Within r²SCAN, the Mg_Hf-Ta_Hf associate in baddeleyite-type hafnium oxide (in its lowest form at each charge) (remark: the supercell may bias an open shell's anisotropy; not checked against measurements) is found to have a slope of the formation energy with tensile biaxial strain in the (001) plane (charge -2, Fermi level at the valence band top) of -4 meV/% and a slope of the formation energy with tensile strain under uniaxial stress along [100] (charge -2, Fermi level at the valence band top) of -84 meV/%.
A Cr_Sn center in cassiterite (tin dioxide) (in its lowest form at each charge) was studied in HSE (remark: the supercell may bias an open shell's anisotropy; not checked against measurements), where its slope of the formation energy with tensile biaxial strain in the (001) plane (charge 0) equals 121 meV/% and its slope of the formation energy with tensile strain under uniaxial stress along [100] (charge 0) equals 25 meV/%.